Simulation summary

According to r²SCAN, orthorhombic Al₅P₃Se₃ [Pmm2] (remark: signs depend on the cell's orientation) has a second-harmonic generation coefficient d32 of 15.8 pm/V, a second-harmonic generation coefficient d31 of -13.6 pm/V and a second-harmonic generation coefficient d33 of -3.85 pm/V.